Calculated properties

According to Boltzmann transport with scattering in proportion to the density of states (r2SCAN's bands fitted to HSE06's, with spin-orbit coupling), Ba<sub>2</sub>TiSnO<sub>6</sub> (Fm-3m) (temperature: 600, bands: hse06, doping: 21) has a Seebeck coefficient at 600 K and an electron concentration of 10²¹ cm⁻³ with a scattering rate proportional to the density of states of -3 uV/K and a Seebeck coefficient α with DOS-proportional scattering at a p-type doping level of 10²¹ cm⁻³ and 600 K of 182 uV/K. According to scattering in proportion to the density of states in r2SCAN with spin-orbit coupling, ScOCl (Pmmn) (temperature: 600, doping: 21) has a Seebeck coefficient at 600 K and an electron concentration of 10²¹ cm⁻³ with a scattering rate proportional to the density of states of -106 uV/K and a Seebeck coefficient α with DOS-proportional scattering at a p-type doping level of 10²¹ cm⁻³ and 600 K of 125 uV/K. At the scattering in proportion to the density of states in r2SCAN level, Ba2ZnCl6 (Fm-3m) (temperature: 600, doping: 21) shows a Seebeck coefficient at 600 K and an electron concentration of 10²¹ cm⁻³ with a scattering rate proportional to the density of states of -25 uV/K and a Seebeck coefficient α with DOS-proportional scattering at a p-type doping level of 10²¹ cm⁻³ and 600 K of 183 uV/K. At the scattering in proportion to the density of states in r2SCAN with spin-orbit coupling level, Na<sub>2</sub>ThP<sub>2</sub> (P-3m1) (temperature: 600, doping: 21) shows a Seebeck coefficient at 600 K and an electron concentration of 10²¹ cm⁻³ with a scattering rate proportional to the density of states of -98 uV/K and a Seebeck coefficient α with DOS-proportional scattering at a p-type doping level of 10²¹ cm⁻³ and 600 K of 170 uV/K.